{"formula": "MnCo5Ga6", "sg": "Immm", "case": "(001)-oriented surface, 6.0 Å film", "xc": "r²SCAN", "remark": "doubtful", "surface energy [J/m²]": 1.4}
{"formula": "Ti4V9", "sg": "R-3m", "case": "neutral vanadium vacancy (14-fold site), 52-atom cell", "xc": "GAM", "near-Fermi-level density of states (DOS, window half-width ≈ 0.4 eV) [states/eV per atom]": 1.553}
{"formula": "IrCo2NiGa4", "sg": "R-3m", "case": "(11-20)-oriented surface, 8.2 Å film", "xc": "HISS", "theoretical Eg [eV]": 0.0}
{"formula": "TiCo2Se3", "sg": "P21/m", "case": "nanosheet, 1 layer", "xc": "r2SCAN+rVV10", "work function Φ [eV]": 5.0}
{"formula": "HfZrNb2N4", "sg": "P3m1", "case": "(11-20) surface, 6.1 Å film", "xc": "PBEsol", "work function Φ [eV]": 3.9}
{"formula": "In3Ga3SSe5", "case": "Ge incorporated on the Ga sublattice (next to 1 In, 2 S and 1 Se) in a sheet, 1 in 9", "xc": "r²SCAN", "remark": "doubtful", "work function Φ [eV]": 4.7}
{"formula": "In3Ga3Al2P8", "sg": "Pm", "case": "neutral antisite In on the Al sublattice (site 2 of 2), 32-atom cell", "xc": "r²SCAN", "mean radial displacement of the defect's first coordination shell (positive outward) [Å]": 0.126, "maximum change in position of a host atom [Å]": 0.141}
{"formula": "VIr2Al8", "sg": "Immm", "case": "Ge incorporated on the Al sublattice (next to 7 Al, 3 Ir and 1 V), 1 in 32", "xc": "PBEsol", "near-Fermi-level density of states (DOS, window half-width ≈ 0.4 eV) [states/eV per atom]": 0.246}